First-principles data

Calculations on a selenium-on-tellurium antisite defect (Se_Te) in Ge8 Se1 Te7 (R3m) (Wyckoff position 3a at (0, 0, 0.27), chemical potentials most favourable to the defect) with r2SCAN+rVV10 with HSE06 band edges yield a formation energy with Fermi level in mid gap of 0.14 eV.
Calculations on gadolinium replacing tantalum (Gd_Ta) in B-tantalum pentoxide (C2/c) (at the allowed chemical potentials that minimize its formation energy) with r2SCAN with HSE06 band edges (remark: further charges may be stable) yield a formation energy with Fermi level in mid gap of 2.63 eV.
With r2SCAN with HSE06 band edges, we obtain for nitrogen replacing oxygen (N_O) in Y2O2Te (yttrium oxytelluride) (I4/mmm) (at the allowed chemical potentials that minimize its formation energy) a formation energy with Fermi level in mid gap of 0.54 eV.
Calculations on phosphorus replacing niobium (P_Nb) in zeta-niobium pentoxide (at the allowed chemical potentials that minimize its formation energy) with r2SCAN with HSE06 band edges yield a formation energy with Fermi level in mid gap of 2.96 eV.
With r2SCAN with HSE06 band edges, we obtain for a magnesium-on-hafnium antisite defect (Mg_Hf) in magnesium hafnium oxide MgHf2O5 (Cmcm) (at the allowed chemical potentials that minimize its formation energy) (remark: further charges may be stable) a formation energy with Fermi level in mid gap of 0.14 eV.
Calculations on Sb on Sn's site in Ca2TiSnSi2O10 (P-1) (in the growth that favours it most) with r2SCAN with HSE06 band edges yield a formation energy with Fermi level in mid gap of -0.72 eV.
Calculations on niobium replacing zirconium (Nb_Zr) in Pb5Zr4TiO15 (PZT 80/20) (Cm) (Wyckoff position 2a at (0.45, 0, 0.32), chemical potentials most favourable to the defect) with r2SCAN with HSE06 band edges (remark: further charges may be stable) yield a formation energy with Fermi level in mid gap of -0.56 eV.
With r2SCAN+rVV10 with HSE06 band edges, we obtain for gadolinium replacing titanium (Gd_Ti) in TiS2 (titanium disulfide) (R-3m) (at the allowed chemical potentials that minimize its formation energy) (remark: further charges may be stable) a formation energy with Fermi level in mid gap of 1.80 eV.
With r2SCAN with HSE06 band edges, we obtain for cadmium replacing silver (Cd_Ag) in AgMnO4 (silver permanganate) (P21/c) (in equilibrium with the competing phases the host would decompose into) (remark: further charges may be stable) a formation energy with Fermi level in mid gap of 0.46 eV.
Calculations on aluminum replacing titanium (Al_Ti) in tetragonal barium titanate (at the allowed chemical potentials that minimize its formation energy) with r2SCAN with HSE06 band edges (remark: By its imaginary polar vibration the perfect crystal would distort at 0 K, and these numbers are for the undistorted form) yield a formation energy with Fermi level in mid gap of 0.54 eV.
With r2SCAN with HSE06 band edges, we obtain for lanthanum replacing barium (La_Ba) in BaGe2O5 (barium digermanate) (Cmce) (at the allowed chemical potentials that minimize its formation energy) a formation energy with Fermi level in mid gap of -0.29 eV.
Calculations on the barium self-interstitial (Ba_i) in barium niobium oxide Ba2Nb2O7 (Cmc21) (at the allowed chemical potentials that minimize its formation energy) with r2SCAN with HSE06 band edges yield a formation energy with Fermi level in mid gap of 0.30 eV.